DFT results

crystal, space group, case, method, remark, shortest oxygen-tantalum distance [Å], shortest oxygen-nitrogen distance [Å], O–vacancy distance (vacancy on the nearest ideal Ta site) [Å]
hexagonal Ta₅N₆, P6₃/mcm, "O at a vacancy trap on the Ta sublattice, energetically preferred Ta site, 2 Ta and 4 N in the coordination shell of O", DFT (r2SCAN), "the real crystal is probably full of vacancies, unlike this ideal one", 1.89, 2.34, 1.17